- nitrogen at the Σ13 (431) symmetric tilt boundary about the [-111] axis in fcc copper, interstitially segregated, 1.02 solute atoms per square nanometre: r2SCAN + Landauer transport (remark: this method missed its lab check on pure metals' clean boundaries; the solute changed the boundary's structure; may not be converged) specific resistance added to the clean boundary's 0.125 fΩ m², specific resistance 0.266 fΩ m², mean electron reflection probability 23.6 %, Landauer conductance per area 0.8851 ×10¹⁵ S/m²
- P at the Σ11 (113)[1-10] symmetric tilt grain boundary in fcc Ir, substituting for Ir, 2.72 solute atoms per nm²: PBEsol + Landauer transport (remark: the same calculation in r2SCAN missed its lab check on pure metals' clean boundaries; the solute changed the boundary's structure; may not be converged) specific resistance added to the clean boundary's 0.185 fΩ m², specific resistance 0.463 fΩ m², mean electron reflection probability 48.7 %, Landauer conductance per area 1.051 ×10¹⁵ S/m²
- Cl substituting for Ti at the (011) twin boundary in C54 TiSi2, 0.88 solute atoms per nm², with a the shortest axis and c the longest: PBEsol + Landauer transport (remark: the same calculation in r2SCAN missed its lab check on pure metals' clean boundaries; may not be converged) specific resistance added to the clean boundary's 0.487 fΩ m², specific resistance 1.27 fΩ m², mean electron reflection probability 43.7 %, Landauer conductance per area 0.3443 ×10¹⁵ S/m²
- NiAl (CsCl structure) Σ3 (112)[1-10] STGB containing Ru substituted for Al, segregant areal density 1.24 nm^-2: r2SCAN + Landauer transport (remark: this method missed its lab check on pure metals' clean boundaries; a lower, rearranged form isn't counted; may not be converged) specific resistance added to the clean boundary's 0.171 fΩ m², specific resistance 0.462 fΩ m², mean electron reflection probability 32.6 %, Landauer conductance per area 0.7056 ×10¹⁵ S/m²